First-principles data

| Formula | Space group | System | Method | Remark | Mean electron mass [m_e] |
|---|---|---|---|---|---|
| Tl2PtBr5Cl | I4mm, No. 107 | - | WC | - | 0.37 |
| BaSrZnTeO6 | F-43m, No. 216 | - | DFT (PBEsol) | - | 0.21 |
| Ca2MnO3 | P-3m1, No. 164 | - | r2SCAN meta-GGA | - | 0.67 |
| CaAlAsO | P63mc, No. 186 | - | r2SCAN meta-GGA | - | 0.32 |
| BaPb2SrO4 | P4/mmm, No. 123 | - | r2SCAN meta-GGA | - | 0.16 |
| Na3LiSr2O4 | Cm, No. 8 | - | DFT (PBEsol) | - | 0.38 |
| Sr2BN2H | R-3m | - | r2SCAN meta-GGA | doubtful | 0.48 |
| InGa3BP5 | R3m | - | r2SCAN meta-GGA | - | 0.20 |
| RbSrBi | P4/nmm, No. 129 | - | DFT (PBEsol) | - | 0.15 |
| Cu2AlGaO4 | P-3m1, No. 164 | SL with (m, n) = (1, 1) | TASK | - | 0.60 |
| Ag2HgGeSe3Te | Cm | - | HSE12 | - | 0.09 |
| KCuAgBiCl6 | R3, No. 146 | - | TM | doubtful: it relaxed to a cell whose proportions differ from the given one's by over 8% | 0.79 |
| MgIn4As4Se | R3m, No. 160 | - | r2SCAN meta-GGA | doubtful: the gap is so narrow that the bands may be inverted | 0.03 |
| Ag5BiF8 | C2/m, No. 12 | - | r2SCAN meta-GGA | - | 1.42 |
| K2AcAlSe4 | P2/m, No. 10 | - | r2SCAN meta-GGA | - | 0.23 |
| ordered AlP0.25As0.75 | I-42m, No. 121 | - | AK13 | - | 0.39 |